| Compound | Space group | System | Theory | net spin moment at charge +2 [μB] | net spin moment at charge +1 [μB] | net spin moment at charge 0 [μB] | net spin moment at charge -1 [μB] | net spin moment at charge -2 [μB] | net spin moment at charge -3 [μB] |
|---|---|---|---|---|---|---|---|---|---|
| orthorhombic HfO2 | Pca2_1 | vacancy–silicon complex (V_O–Si_Hf) | HSE | 0 | 1 | 0 | 1 | 0 | 1 |